{"compound": "rutile TiO2", "space_group": "P42/mnm", "system": "vacancy of Ti, net spin 1 μB at charge -1 and 0 μB at charge -2, in a metastable form at charge -2", "method": "DD-r2SCAN", "remark": "one charge is never the lowest (negative U); depends on the cell's size; the host also self-traps holes; from an extrapolated curve; such barriers missed their lab check, and real ones can be far lower", "ΔEb for hole capture, q = -2 (classical, from potential energy curves along the configuration coordinate) [eV]": 0.01}